Simulation summary

- 4H-SiC grown at T = 2200 °C with anion share 1 and doped with Al to 10^17.5 cm^-3: r2SCAN log10 of the hole concentration in cm⁻³ 17.09, log₁₀(compensating charge density/cm⁻³) 13.72, solute supersaturation Δμ -2.24 eV